[SCAN+rVV10] PtMo3Ta4 in Pmmm: N(E) within ~0.4 eV of EF = 0.561 states/eV per atom
[BEEF-vdW] Rh6LuY2Ca3 in Cmmm: N(E) within ~0.4 eV of EF = 0.416 states/eV per atom
[PBEsol+SOC] SbRuO3 in R3c: N(E) within ~0.4 eV of EF = 0.447 states/eV per atom
[LDA] ZnCuMn3Hf in R3m: N(E) within ~0.4 eV of EF = 0.987 states/eV per atom
[AM05] Pd4PtNiMg6 in I4/mmm, +1.6% uniaxial strain along [001], other dimensions held: N(E) within ~0.4 eV of EF = 0.314 states/eV per atom
[optB86b-vdW] NiAl3 in P-1: N(E) within ~0.4 eV of EF = 0.456 states/eV per atom
[r²SCAN+SOC] Mg6Ni3RhCo2 in Immm, +2% biaxial strain in the (001) plane: N(E) within ~0.4 eV of EF = 0.671 states/eV per atom, strain energy = 7.084 meV per atom, direction-averaged in-plane stress σip (positive for tension) = 3.981 GPa
[HSE06] Fe8Co3Ni in C2/m: N(E) within ~0.4 eV of EF = 0.273 states/eV per atom, DOS spin polarization near EF = -15.93 %, highest spin moment of any atom = 3.254 μB
[rev-vdW-DF2] Ni4CaS4O4 in C2/m: N(E) within ~0.4 eV of EF = 0.478 states/eV per atom
[WC] AgCuMg2Sb2 in P-4m2: N(E) within ~0.4 eV of EF = 0.139 states/eV per atom, ΔE_mix vs. F-43m MgAgSb and F-43m MgCuSb = 4.931 meV per atom
[vdW-DF-C09] GaAl2Ag3Au3Y3 in Imm2: N(E) within ~0.4 eV of EF = 0.390 states/eV per atom
[TPSS] fluorite-type platinum dialuminide in Fm-3m (remark: doubtful): N(E) within ~0.4 eV of EF = 0.338 states/eV per atom